Calculated properties

formula, symmetry, method, calculated band gap [eV], observed
Na7Ba4CaMg4SiO4(PO4)7, "P1, triclinic", hybrid DFT (HSE06), 6.79, -
NaCa6GdF16, P-6m2, PBE0, 8.89, -
silver monofluoride, "P63/mmc, hexagonal", DFT (r2SCAN), 0.24, AgF (Fm-3m): band gap 2.8 eV
Ca2PbSn(SO4)6, "R3, rhombohedral", r²SCANh, 2.83, -
ordered Ga0.25Al0.75Sb, "I-42m, tetragonal", hybrid DFT (HSE06), 1.46, -
ordered Cd0.125Zn0.875Se, "F-43m, cubic", hybrid DFT (HSE06), 2.22, -
magnesium orthosilicate, "Pmma, orthorhombic", hybrid DFT (HSE06), 5.54, "Mg2SiO4 (forsterite, Pnma): band gap 7.8 eV"
RbCuO2, Cmcm, hybrid DFT (HSE06), 3.02, -
LaSiCN, "Cmce, orthorhombic", hybrid DFT (HSE06), 1.02, -
KCuPtS3, "P63/mcm, hexagonal", hybrid DFT (HSE06), 1.56, -
Ba3O2Te, Immm, r²SCAN+rVV10, 2.08, -
Be3Nb2N4, "P63/mmc, hexagonal", hybrid DFT (HSE06), 1.58, -